Calculated properties

PBE0@PBE predicts that a sheet of Bi2S3 has an electron affinity (EA) of 4.9 eV.
r²SCAN gives a Ta2O5(010) slab (space group Pmmn) (19.7 Å thick film) an electron affinity (EA) of 4.5 eV. In the lab, Ta2O5 (phase not stated) shows an electron affinity of 3.3 eV.